Simulation summary

[DFT-r2SCAN] Sn₂Pb₃S₃Se₂ (space group R-3m, no. 166): density = 6.870 g/cm³, mean distance to the nearest neighbour = 2.968 Å, lattice constant a = 4.238 Å, lattice constant c = 51.90 Å, mean distance from the Sn site to its 6 nearest neighbours = 2.966 Å
[DFT-r2SCAN] ordered PbS₀.₅Se₀.₅ (space group P-4m2, no. 115): density = 5.750 g/cm³, mean distance to the nearest neighbour = 2.897 Å, lattice constant a = 4.783 Å, lattice constant c = 13.27 Å, mean distance from the Pb site to its 4 nearest neighbours = 2.911 Å
[DFT-r2SCAN] Na₂Ni₂PdSe₄ (space group C2/m, no. 12): density = 5.055 g/cm³, mean distance to the nearest neighbour = 2.502 Å, lattice constant a = 5.907 Å, lattice constant b = 12.10 Å, lattice constant c = 5.745 Å, β of the conventional cell = 110.5 °
[DFT-PBEsol] ordered Mg₂Zn₀.₅Cd₀.₅As₂ (space group Cm, no. 8): density = 4.674 g/cm³, mean distance to the nearest neighbour = 2.614 Å, lattice constant a = 15.36 Å, lattice constant b = 4.007 Å, lattice constant c = 6.636 Å, β of the conventional cell = 90.65 °
[DFT-r2SCAN] ordered ScSb₀.₅P₀.₅ (space group P6₃/mmc, no. 194): density = 4.577 g/cm³, mean distance to the nearest neighbour = 2.747 Å, lattice constant a = 3.919 Å, lattice constant c = 13.24 Å, mean distance from the Sc site to its 3 nearest neighbours = 2.687 Å
[DFT-r2SCAN] RuNiCu4 (space group P4/mmm): density = 9.816 g/cm³, mean distance to the nearest neighbour = 2.500 Å, lattice constant a = 2.522 Å, lattice constant c = 11.01 Å, mean distance from the Ru site to its 12 nearest neighbours = 2.614 Å
[DFT-r2SCAN] delta-Pd₂Al₃: density = 6.139 g/cm³, mean distance to the nearest neighbour = 2.536 Å, lattice constant a = 4.211 Å, lattice constant c = 5.175 Å, mean distance from the Al site to its first shell of neighbours = 2.750 Å [measured: density 6.132 g/cm³ (X-ray), a = 4.219, c = 5.161 Å (D5_13)]
[DFT-r2SCAN] Mg₃Hf₂TiZr₃Pd₃ (space group Cmm2, no. 35): density = 7.602 g/cm³, mean distance to the nearest neighbour = 2.821 Å, lattice constant a = 4.578 Å, lattice constant b = 13.74 Å, lattice constant c = 7.438 Å, mean distance from Hf to its 13 nearest neighbours = 3.037 Å
[DFT-r2SCAN] Ti₂RuNiAl₂ (space group P-6m2, no. 187): density = 6.000 g/cm³, mean distance to the nearest neighbour = 2.519 Å, lattice constant a = 4.338 Å, lattice constant c = 5.256 Å, mean distance from the Ru site to its 11 nearest neighbours = 2.693 Å
[DFT-r2SCAN] Sr₄GeS₅ (space group I4/mmm, no. 139): density = 3.689 g/cm³, mean distance to the nearest neighbour = 2.899 Å, lattice constant a = 4.207 Å, lattice constant c = 29.69 Å, mean distance from the Ge site to its 6 nearest neighbours = 2.926 Å
[DFT-PBEsol] MgYPt4 (space group F-43m): density = 14.05 g/cm³, mean distance to the nearest neighbour = 2.797 Å, lattice constant a = 7.504 Å, mean distance from the Pt site to its 6 nearest neighbours = 2.653 Å
[HSE06+D3] CuAgB₂O₄ (space group C2, no. 5): density = 4.527 g/cm³, mean distance to the nearest neighbour = 1.603 Å, lattice constant a = 5.903 Å, lattice constant b = 8.459 Å, lattice constant c = 4.039 Å, β of the conventional cell = 110.8 °
[DFT-r2SCAN] KHg₂InSe₄ (space group I222, no. 23): density = 5.745 g/cm³, mean distance to the nearest neighbour = 2.636 Å, lattice constant a = 6.962 Å, lattice constant b = 8.226 Å, lattice constant c = 8.791 Å, mean distance from the K site to its 8 nearest neighbours = 3.595 Å
[DFT-HSE06] Sn4GeSe5 (space group I4): density = 5.863 g/cm³, mean distance to the nearest neighbour = 2.782 Å, lattice constant a = 9.419 Å, lattice constant c = 6.017 Å, mean distance from the Se site to its 6 nearest neighbours = 2.996 Å
[DFT-r2SCAN] La₆LuScO₂ (space group Fm-3m, no. 225), +1% (001) biaxial strain: density = 6.538 g/cm³, mean distance to the nearest neighbour = 2.788 Å, shortest distance from Lu to its first shell of neighbours = 3.642 Å, longest distance from Lu to its first shell of neighbours = 3.675 Å, strain normal to the (001) plane = -0.867 %
[DFT-r2SCAN] YCo2Sn (space group Fm-3m): density = 8.142 g/cm³, mean distance to the nearest neighbour = 2.783 Å, lattice constant a = 6.428 Å, mean distance from the Co site to its 14 nearest neighbours = 2.968 Å